crystal & symmetry & system & functional & mean density of states in a window of roughly ±0.2 eV centred on E$_F$ [states/eV per atom] \\
\hline
PtCu5In4 & P3m1 & on the lattice of PtCu5Al4 & DFT (PBEsol) & 0.317 \\